Simulation summary

[r2SCAN+rVV10] unsupported (001) nanosheet of 4 cation layers taken from the θ polymorph of Al₂O₃ (C2/m), indexed on a 11.8 × 2.9 × 5.6 Å cell, bare (remark: not checked against measurements; it may have no barrier to the lower form; only metastable): magnitude of the in-plane relative cation–anion displacement in the middle of the slab = 0.061 Å, out-of-plane cation–anion polar displacement magnitude δ_⊥ at the film center = 0.023 Å